Within RPBE//rev-vdW-DF2, the reaction WOF2* → WOF* + F* on W(110) is found to have an activation barrier from the adsorbed reactant of 0.10 eV and an energy of the transition state relative to the gas-phase reactant of -3.51 eV.
the reaction MoO2Cl2(g) + 5 SiH3CH3(g) → MoSi2(s) + SiCl2(g) + 2 SiO(g) + 15/2 H2(g) + 5 CH3(g) was studied in r2SCAN+rVV10//rev-vdW-DF2 (remark: this method missed its lab check, putting depositions too far uphill), where its electronic reaction energy equals 12.51 eV, its reaction free energy with each gas at 1 bar (200 °C) equals 5.83 eV, its reaction free energy with each gas at 1 bar (300 °C) equals 4.63 eV and its reaction free energy with each gas at 1 bar (400 °C) equals 3.42 eV.
Within LAK on r2SCAN geometries, an O atom (bonded to 1 In, 1 Ga and 2 Zn; 3.88 Å from the defect) at an O vacancy (charge 0; the missing O was bonded to 4 In; nearest metals In at 1.9 Å, In at 2.2 Å, In at 2.6 Å, In at 2.7 Å and Zn at 3.2 Å) in a-In–Ga–Zn–O with cation ratio In:Ga:Zn = 2:1:1 (remark: such values missed their lab check; a learned potential made the glass; the sign means little, as η is near 1) is found to have a quadrupole coupling C_Q of ¹⁷O of -2.84 MHz.
Within r2SCAN-D4/SMD//B3LYP-D4 with 12 explicit outer waters, the formation of [Cu(NO3)(H2O)5]⁺ from [Cu(H2O)6]²⁺ and NO3⁻ with release of H2O in aqueous solution (ligand, in any protonation state: nitrate) (remark: the same calculation in ωB97M-V/SMD missed its lab check; the method's mean absolute error on like measurements is 1.9 log units) is found to have a log10 of the binding constant at 25 °C of 1.8.
An O atom (bonded to C and Si, and to Al of the surface) of intact adsorbed SiMe3(OEt) on amorphous Al2O3 with 7.2 OH per nm² (coverage 0.90 per nm²) was studied in PBEsol ΔSCF on r2SCAN+rVV10 geometries (remark: not checked against measurements; one small patch, and a learned potential made the glass; the surface is metastable, as it has a lower form), where its core-level O 1s binding-energy shift (relative to O bonded to C and Si in gaseous SiMe3(OEt)) equals 0.97 eV.
Within a collision-limit estimate on ωB97M-V//PBE0-D3(BJ), the gas-phase reaction Si(CF3)Cl3 → Si(CF3)Cl2 + Cl (remark: not checked against measurements) is found to have a log10 of an upper bound on the high-pressure rate constant in s⁻¹ (200 °C) of -33.9, a log10 of an upper bound on the high-pressure rate constant in s⁻¹ (300 °C) of -24.9 and a log10 of an upper bound on the high-pressure rate constant in s⁻¹ (400 °C) of -18.6.
An interstitial fluorine atom paired with an interstitial hydrogen atom in monoclinic ZrO2 (charge +1, spin 1/2, about C1 symmetry, nucleus: Zr with 7 O at 2.07 to 2.24 Å, 2.19 Å from the atom with the most spin) was studied in HSE06 (remark: the isotropic part is numerically unsure by about 3 MHz; the isotropic part lacks core polarization), where its principal ⁹¹Zr hyperfine value (smallest in size) equals 9.26 MHz, its principal ⁹¹Zr hyperfine value (middle in size) equals 10.3 MHz and its principal ⁹¹Zr hyperfine value (largest in size) equals 11.7 MHz.
Tricarbonyl(trimethylenemethane)ruthenium adsorbed on α-cristobalite SiO2(101) with 4.9 Cl per nm² (1.63 nm² cell) was studied in r2SCAN+rVV10, where its change in the cell's dipole moment on adsorption (positive if its positive end points outward) equals 0.32 e Å, its zero-point correction to the adsorption energy equals 0.02 eV and its harmonic entropy of adsorption (250 °C, 1 bar) equals -177 J/(mol K).
vacancy-compensated Ni-doped Pca2₁ ZrO2, Ni on 6.25% of cation sites and vacancies on 3.12% of O sites (fully relaxed, one Zr30Ni2O62 SQS, uniform switching through the tetragonal P4_2/nmc structure) was studied in r2SCAN (remark: not checked against measurements), where its switching barrier equals 22.4 meV per formula unit, its energy of the reversed state relative to the start, with the dopants left in place equals 2.7 meV per formula unit and its spontaneous polarization (half the charge switched along c) equals 42.7 μC/cm².
Within HSE06 at r2SCAN's lattice, Hf on Si's site next to Mg on Si's site in beta-Si3N4 (space group P63/m) (charge -2, C1 but nearly Cs symmetry, local vibrational mode: the 2nd highest of 4, mostly of atoms other than the defect's Mg) is found to have a harmonic wavenumber of 1207 cm-1.
Within r2SCAN+rVV10, antipolar orthorhombic (Pbca) ZrO2 with Ca on 3.12% of the cation sites and compensating vacancies on 1.56% of the O sites (clamped to the polar phase's (001) plane at -1% biaxial strain, in its own lowest orientation, one quasi-random Zr31CaO63 cell) (remark: not checked against measurements) is found to have a shortest edge of the pseudocubic cell of 5.014 Å, a middle edge of the pseudocubic cell of 5.129 Å and a longest edge of the pseudocubic cell of 5.220 Å.
the gas-phase silylation reaction TaI5 + SiH2Cl2 → Ta(SiHCl2)I4 + HI was studied in ωB97X-D3(BJ), where its Ta-I distance (reacting bond in the first reactant) equals 2.61 Å, its Ta-I Mayer bond order (reacting bond in the first reactant) equals 1.26, its Hirshfeld charge on the Ta in the first reactant equals 0.34 e, its H-Si distance (reacting bond in the second reactant) equals 1.47 Å and its H-Si Mayer bond order (reacting bond in the second reactant) equals 0.94.
a 2-atom Ni cluster on bare TiN(111), ending in Ti (lowest flat-lying form) was studied in PBEsol (remark: the program warned about an electronic state; the slab's magnetism may be an artefact), where its shortest Ni-Ni distance within the cluster equals 2.58 Å, its shortest distance to a surface Ti atom equals 2.36 Å, its net Bader charge on the cluster equals -1.54 e, its net Hirshfeld spin moment on the cluster equals 0.2 μB and its adhesion energy against the free cluster frozen in this shape (positive if bound) equals 8.31 eV.
Within PBEsol ΔSCF on r2SCAN geometries, a nitrogen substitutional paired with an interstitial nitrogen atom in Si (charge 0, atom: Si with 4 Si at 2.32 to 2.36 Å, 3.2 Å from the defect) (remark: such values missed their lab check; one k-point can split like atoms by about 0.3 eV; the frozen core may make Si's shifts 10 to 20% too large) is found to have a core-level Si 2p binding-energy shift (relative to the perfect crystal) of -0.16 eV.
A Ga atom (bonded to 4 O; 3.36 Å from the defect) at an O vacancy holding one H (charge +1; as H on metal; the missing O was bonded to 2 In and 2 Ga; nearest metals In at 2.0 Å, Ga at 2.3 Å, In at 2.3 Å, Ga at 2.4 Å and In at 2.9 Å) in amorphous In-Ga-Zn oxide (In:Ga:Zn = 3:2:1) was studied in r2SCAN (remark: such values missed their lab check; a learned potential made the glass), where its quadrupole coupling C_Q of ⁷¹Ga equals 24.3 MHz and its field-gradient asymmetry η equals 0.27.
Al,Sc-codoped polar orthorhombic (Pca2_1) HfO2 with Al on 6.25% and Sc on 6.25% of the cation sites and compensating vacancies on 3.12% of the O sites (fully relaxed, one Hf28Al2Sc2O62 SQS, uniform switching through the tetragonal P4_2/nmc structure) was studied in LDA (remark: not checked against measurements; the tetragonal structure is distorted), where its switching barrier equals 26.8 meV per formula unit, its energy of the reversed state relative to the start, with the dopants left in place equals -5.9 meV per formula unit and its spontaneous polarization (half the charge switched along c) equals 43.6 μC/cm².
Al(dmap) adsorbed on Al-terminated θ-CuAl2(001) precovered with 2.7 dmap per nm² (1.83 nm² cell, dmap: 1-dimethylamino-2-propoxide) was studied in r2SCAN+rVV10//rev-vdW-DF2 (remark: the same calculation in rev-vdW-DF2 missed its lab check on clean surfaces; the surface itself rearranges; the search may have missed a lower arrangement of the layer), where its formation energy (against Al(s), CH4(g), H2O(g), NH3(g) and H2(g)) equals 5.25 eV.
halite-type Al0.67Sc0.33N with gadolinium replacing 8.33% of the host cations (fully relaxed, single Al28Sc16Gd4N48 SQS) was studied in r2SCAN+rVV10 (remark: not checked against measurements), where its lattice constant a equals 4.316 Å.
L12 ScIr3 (space group Pm-3m, #221) (after r2SCAN structural relaxation) was studied in HSE06, where its ballistic conductance per area (across the (001) plane) equals 1.04 ×10¹⁵ S/m², its ballistic conductance per area (across the (110) plane) equals 1.02 ×10¹⁵ S/m² and its ballistic conductance per area (across the (111) plane) equals 1.03 ×10¹⁵ S/m².
Within optB88-vdW//rev-vdW-DF2, the reaction chd* → cyclo[CH2CHCHCHCHCH]* + H* on Mo/N-terminated β-Mo2N(001) (chd: 1,3-cyclohexadiene) (remark: not checked against measurements) is found to have a reaction energy (each species adsorbed separately) of -0.23 eV.
the Si-terminated ZrSi2(021) surface with an adsorbed CH layer (lattice constants c < a < b) (0.92 nm² of surface per periodic cell) was studied in r2SCAN+rVV10//rev-vdW-DF2 (remark: not checked against measurements; the surface itself rearranges), where its mean formation energy per adsorbate (8.7 per nm², against CH4(g) and H2(g)) equals 1.52 eV and its mean formation energy per adsorbate (10.9 per nm², against CH4(g) and H2(g)) equals 1.66 eV.
gaseous SnClI (name: chloroiodotin) was studied in ωB97M-V without VV10//ωB97X-D3(BJ) (remark: not checked against measurements), where its mean static electronic polarizability equals 13.9 Å³.
Within rev-vdW-DF2, the reaction SiCl3* → SiCl2* + Cl* on Si-terminated PtSi(011) (axes b < a < c) is found to have a Si-Cl distance in the transition state (breaking bond) of 2.69 Å, a magnitude of the transition state's imaginary frequency (rigid slab) of 86 cm-1, a net Bader charge on the adsorbate in the transition state of -0.29 e and a zero-point correction to the forward barrier of -0.03 eV.
Within optB88-vdW//rev-vdW-DF2, the conversion of Ru(acac)3 adsorbed on Ru(10-11) to surface-bound Ru(CH3C(O)CHC(CH2)O)(acac)2 plus one hydrogen adatom (acac: acetylacetonate) (remark: the same calculation in rev-vdW-DF2 missed its lab check; the barrier may be far too high, as the path may not begin at the reactant's lowest pose) is found to have an energy of the transition state relative to the gas-phase reactant of -4.87 eV.
Within ωB97M-V without VV10//ωB97X-D3(BJ), gaseous HfF3 (name: hafnium trifluoride) is found to have a dipole moment of 0.00 D.
regular Hf-O bonding site near the all-amorphous interface of HfO2 on In3GaZn2O8 (1.7 Å into the amorphous HfO2 from interface 1, total charge 0, reaction: among the atoms of Hf-O + H2, a step that breaks Zn-O and H-H and forms In-H, Zn-O and O-H) was studied in r2SCAN + harmonic transition-state theory (remark: one path at one site in one model; a more direct path may be much lower; only H's modes are counted; no tunnelling; not checked against measurements), where its kinetic isotope effect on the forward rate, hydrogen over deuterium (at 125 °C) equals 2.1, its kinetic isotope effect on the forward rate, hydrogen over deuterium (at 400 °C) equals 1.9, its kinetic isotope effect on the reverse rate, hydrogen over deuterium (at 125 °C) equals 2.4 and its kinetic isotope effect on the reverse rate, hydrogen over deuterium (at 400 °C) equals 1.8.
A C atom (in CH3; bonded to 3 H, and to 3 Rh of the surface) of reacted GaMe3 (split into CH3Ga (on Rh) and 2 × CH3 (on Rh)) on adsorbate-free Rh (111) facet (coverage = 1.01/nm2) was studied in r2SCAN ΔSCF on r2SCAN+rVV10 geometries (remark: not checked against measurements; other products may be lower), where its core-level C 1s binding-energy shift (relative to C bonded to 3 H and Ga in gaseous GaMe3, after adding the adsorbate-free surface's work function) equals -0.38 eV, its initial-state part of the C 1s shift (relative to C bonded to 3 H and Ga in gaseous GaMe3, after adding the adsorbate-free surface's work function) equals 2.83 eV and its final-state (screening) part of the C 1s shift (relative to C bonded to 3 H and Ga in gaseous GaMe3, after adding the adsorbate-free surface's work function) equals -3.21 eV.
Within HSE06 on r2SCAN geometries, a Zn atom (bonded to 6 O; to 5 O without the defect; 2.66 Å from the defect) at interstitial H (charge +1; as a hydroxyl; nearest metals In at 2.5 Å, In at 2.6 Å, Zn at 2.7 Å, In at 2.8 Å and Zn at 2.8 Å) in amorphous In-Ga-Zn oxide (In:Ga:Zn = 1:1:2) (remark: such values missed their lab check; a learned potential made the glass) is found to have a quadrupole coupling C_Q of ⁶⁷Zn of 23.0 MHz.
An In atom (bonded to 5 O at 2.05 to 2.35 Å) in a-In–Ga–Zn–O with cation ratio In:Ga:Zn = 1:3:6 (undefected host, quenched structure no. 1) was studied in r2SCAN (remark: such values missed their lab check, which had only other elements; a learned potential made the glass), where its quadrupole coupling C_Q of ¹¹⁵In equals 240 MHz and its field-gradient asymmetry η equals 0.42.
P21/c HfO2 with 12.5% of the cations replaced by La and 12.5% by Nb (fully relaxed, single Hf24La4Nb4O64 SQS) was studied in r2SCAN (remark: not checked against measurements), where its shortest edge of the pseudocubic cell equals 5.186 Å, its middle edge of the pseudocubic cell equals 5.223 Å and its longest edge of the pseudocubic cell equals 5.401 Å.
Within DD-RSH-CAM, Ti on W's site in 2H-WS2 (space group P63/mmc) (remark: less sure for a partly filled d or f shell; this method missed its lab check) is found to have a transition level above valence band (0/-1) of 0.28 eV, a transition level below conduction band (0/-1) of 1.33 eV, a transition level above valence band (-1/-2) of 0.84 eV and a transition level below conduction band (-1/-2) of 0.78 eV.
a lone Ir atom on a free-standing graphene membrane with a divacancy, 4 of its perimeter carbon atoms being replaced by O was studied in rev-vdW-DF2 on r2SCAN+rVV10 geometries (remark: the same calculation in r2SCAN+rVV10 missed its lab check), where its energy relative to the free atom (at the transition state for passing through) equals -1.25 eV and its energy relative to an adatom on the pristine sheet (at the transition state for passing through) equals 0.26 eV.